DFT results

crystal, space group, case, theory, calculated smallest direct gap [eV], observed
tin monoxide, No. 31, "+2% [001] uniaxial strain, lateral dimensions fixed", HSE06+D3(BJ), 2.645, unstrained SnO (P4/nmm): smallest direct gap 2.5 eV